compound, space group, system, theory, remark, E_surf [J/m²]
BeNiAl4O8 (beryllium nickel aluminum oxide), R-3m, (0001) facet, r²SCAN+U, -, 2.9
Al4Mo2O9 (aluminum molybdenum oxide), P-3c1, (10-10) facet, DFT-r2SCAN, -, 2.5
La16SmIr15O48 (lanthanum samarium iridium oxide), P-1, (01-1) facet, DFT-r2SCAN, may be polar, 1.4
(100) Sc2In(AsO4)3 surface, Imma, -, DFT-r2SCAN, -, 0.6
ZnZr8N4, I4/m, (210) surface, DFT-r2SCAN, -, 1.9
KSiTe, Fm-3, (100) surface, r²SCAN+rVV10, -, 0.3
Tb5Ag2Sb (terbium silver antimonide), I4/mcm, (103) facet, r²SCAN+rVV10, -, 1.3
(10-1) Rh4GaGeAs2 surface, P1, -, r²SCAN+rVV10, -, 1.2